Within DFT (PBEsol), W at the Sr position (WSr) in tetragonal O3SrTi (1 in 8) is found to have a substitutional energy of 8.8 eV. Within MS-PBEl, Ca at the Ba position (CaBa) in tetragonal Ba2MgOSr in P4/mmm, #123 (1 in 12) (remark: doubtful: it includes the strain energy of another functional's geometry) is found to have a substitutional energy of 0.0 eV. Within MACE-MPA-0 (machine-learned potential), Mo at the Mn position (MoMn) in tetragonal Ag3MnSe4 in I-42m, #121 (1 in 4) is found to have a substitutional energy of 0.0 eV. Na substituting for Ga (site 2 of 2) in hexagonal Ga2S3 in P61 (1 in 12) was studied in PET-OMat-S+D3(BJ) (machine-learned potential), where its substitutional energy equals 0.6 eV.